First-principles data

With MACE-MPA-0 (machine-learned potential), we obtain for ordered Ga0.8In0.2N (#166) an elastic stiffness constant C44 of 91.44 GPa, a Poisson's ratio (Voigt–Reuss–Hill average) of 0.278, a speed of sound (longitudinal, polycrystalline) of 6.671 km s⁻¹, a polycrystalline transverse sound velocity of 3.698 km s⁻¹ and a ΘD (elastic) of 562.9 K.